| formula | symmetry | method | remark | result |
|---|---|---|---|---|
| KHgC2N2I | No. 63 | LDA | - | theoretical max. energy gap near EF 2.400 eV; theoretical electronic gap between occupied and empty levels 2.400 eV |
| HfTiIr4Zn2 | No. 123 | r2SCAN+rVV10 | doubtful: the average over energy may be far from the value at the Fermi level itself, and can even change the other way | density of states within about 0.4 eV of the Fermi energy 0.176 states/eV per atom |